First-principles data

ZrCuGe$_{2}$ in P4/nmm by HSE12s => theoretical E$_{g}$ 0.0 eV
Si3Ge3N8 in R-3m by PET-MAD-S 1.6 (machine-learned potential) => C$_{44}$ 189.4 GPa, Poisson's ratio (Hill) 0.193, estimated Vickers hardness (empirical correlation) 32.59 GPa, isotropic aggregate V$_{P}$ 10.22 km s⁻¹, transverse wave speed c$_{T}$ in a polycrystalline solid 6.299 km s⁻¹, Debye temperature derived from elastic moduli 993.5 K
titanium arsenide in P-6m2, under biaxial strain of -1% in the (0001) plane by DFT-r2SCAN => cell volume per atom 17 Å³/atom
Cs$_{4}$AuHCl$_{2}$ in P2/m, uniaxial strain ε = +1% along [010] by DFT-r2SCAN => lowest Γ-point phonon frequency excluding acoustic modes (imaginary reported as negative) 22.60 cm⁻¹
In$_{3}$Al$_{2}$P$_{2}$Sb$_{3}$ in R3m, uniaxial strain ε = +1.5% along [1-100] by DFT-r2SCAN => a-axis length 4.363 angstrom, cell parameter along the c axis 53.48 angstrom, density ρ 4.714 g/cc, average nearest-neighbour interatomic distance 2.609 angstrom, d$_{min}$(In–first shell) 2.561 angstrom, maximum distance from In to its first-shell neighbors 2.804 angstrom
MgSn in Pm-3m by DFT-HSE06 (remark: doubtful) => avg. Fermi velocity v$_{F}$ 15.76 10⁵ m/s
LiGeNO in R3m by DFT-PBEsol => static ε$_{r}$ 8
Ba$_{4}$N$_{2}$HBr in R-3m, under biaxial strain of +0.75% in the (0001) plane by DFT-r2SCAN => a-axis length 4.107 angstrom, cell parameter along the c axis 44.21 angstrom, density ρ 5.078 g/cc, average nearest-neighbour interatomic distance 2.904 angstrom, d$_{min}$(Br–first shell) 3.451 angstrom, maximum distance from Br to its first-shell neighbors 3.451 angstrom
K$_{2}$ScTlI$_{6}$ in R3 by DFT-HSE06 => theoretical E$_{g}$ 3.3 eV
LaLuSbTe in R3m by MS1 => cell volume per atom 31 Å³/atom
Hf2TlN in P63/mmc by MS1 => density of states N(E) averaged over approximately E$_{F}$ ± 0.2 eV 0.384 states/eV per atom
Sr$_{3}$PbO$_{4}$ in I4mm by r2SCAN+rVV10 => density ρ 6.562 g/cc, average nearest-neighbour interatomic distance 2.366 angstrom, a-axis length 6.202 angstrom, cell parameter along the c axis 7.028 angstrom, average nearest-neighbor distance around Pb (CN = 4) 2.311 angstrom, average nearest-neighbor distance around Sr (CN = 4) 2.459 angstrom
calcium hexafluorotitanate in R-3 by DFT-r2SCAN (remark: without LO-TO splitting) => highest Γ-point phonon frequency 654 cm⁻¹
YIn2AlN4 in Pm by DFT-r2SCAN => direction-averaged hole mass m$_{h}$ (harmonic mean) 1.500 m_0
scandium(III) sulfide in R-3, at p = 2 GPa by r2SCAN+D3(BJ) (remark: without LO-TO splitting) => highest Γ-point phonon frequency 373 cm⁻¹
rhombohedral bismuth selenide in R-3m, uniaxial strain ε = -1.5% along [0001] by HSEsol => theoretical direct band gap 0.642 eV [observed: unstrained Bi2Se3 (tetradymite, R-3m): band gap 0.27 eV (298 K)]